Calculated properties

1. Ba$_{3}$Mn$_{2}$ZrO$_{9}$ (P6$_{3}$/mmc): r²SCAN+U mean spins with what they induce (Mn) 3 μB
2. La3GaO (P4/mmm): r2SCAN interband ε2 (3 eV) 8.4, interband ε2 (5 eV) 4.1
3. LaTl$_{5}$Po$_{4}$ (C2/m): r²SCAN+rVV10 electrons per atom (filled shells, La 5d) 1.8, band centre from the valence band top (filled shells, La 5d) -2.24 eV, electrons per atom (filled shells, La 4f) 0.2, band centre from the valence band top (filled shells, La 4f) -1.04 eV, electrons per atom (filled shells, Tl 6s) 1.8, band centre from the valence band top (filled shells, Tl 6s) -5.32 eV
4. Ta5Ru (C2/m): r2SCAN unscreened plasma energy of free electrons 5.96 eV, least unscreened plasma energy over polarisations 5.06 eV, lowest plasmon 22.64 eV, plasmonic quality −ε1/ε2 at 633 nm 0.03, sunlight absorbed by an opaque piece 36 %, daylight through a 10 nm film 16 %
5. Mg3AgAu2 (P4/mmm): r2SCAN states at Fermi level with spin-orbit coupling 0.27 per eV per atom
6. Sr2Ag2USe5 (#12): r²SCAN+rVV10 electron mass (along b) 2.4 m_e
7. Sr(ClO$_{4}$)$_{2}$·9H$_{2}$O (Cmcm): r2SCAN r2SCAN gap without the coupling 6.23 eV
8. AgNiIrF6 (P-31c): r²SCAN+U elastic constant (C11) 101 GPa, elastic constant (C12) 63.8 GPa, elastic constant (C13) 46.9 GPa, elastic constant (C33) 51.2 GPa, elastic constant (C44) 16.6 GPa, elastic constant (C15) 3.7 GPa